Computed values

1. Pt5ScAs (P4/mmm): OFR2 ΔH_f -0.77 eV per atom
2. Mg2Ge2NSb3 (C2): hybrid DFT (HSE06) theoretical E_g 0.38 eV
3. Zr2Al2Se3S3 (Pm): DFT (PBEsol) bulk elastic modulus 55 GPa
4. Ga2B2P3Sb (R3m): hybrid DFT (HSE06) theoretical E_g 1.29 eV
5. V3TaMo2C4 (P-3m1): MACE-MPA-0 (machine-learned potential) (remark: without LO-TO splitting) ω_max(Γ) 528 cm-1
6. Nb5Ti4 (P-3m1): DFT (PBEsol) (remark: without LO-TO splitting) ω_max(Γ) 218 cm-1
7. Pd4Se (P-42_1c): DFT (LDA) (remark: doubtful: it includes the strain energy of another functional's geometry) ΔH_f -0.05 eV per atom
8. C14H8S2 (P2_1/c), in the C14H8Se2 lattice: r2SCAN+D3(BJ) average nearest-neighbor distance ⟨d_NN⟩ 1.214 Å, average nearest-neighbor distance at the 2-coordinate S site 1.738 Å
9. CuZnO2 (P3m1): DFT (PBEsol) V/N 11.5 Å^3/atom
10. SnAu2Sb (P4/mmm), +0.8% axial strain in the [110] direction: DFT (LDA) average DOS within approximately ±0.2 eV of the Fermi level 0.449 states/eV per atom, mean Fermi speed 11.25 10⁵ m/s
11. Sn4PdCa (Cmcm): PET-OMAD-S (machine-learned potential) ΔH_f -0.48 eV per atom
12. ZrHgCu2S2Te2 (C2), -2.25% axial strain in the [001] direction: DFT (r2SCAN) elastic strain energy 1.145 meV/atom, uniaxial stress (tension positive) -0.611 GPa
13. Al2CuAgS4 (I-42m): DFT (PBEsol) hole effective mass (harmonic mean over directions) 0.542 m₀
14. Cu5Si (pentacopper silicide) (C2/m): DFT (r2SCAN) ΔH_f -0.04 eV per atom
15. MoWNb (P3m1), under 16 GPa pressure: SCAN+rVV10 theoretical E_g 0.00 eV
16. MgMn3SeSTe2 (Cm): MACE-MPA-0 (machine-learned potential) (remark: without LO-TO splitting) ω_max(Γ) 289 cm-1